Computed values

With PBEsol, we obtain for the (110) surface of tetragonal La5YAg4 in P4/mmm (10.6-Å-thick slab) a surface energy σ of 0.86 J m⁻².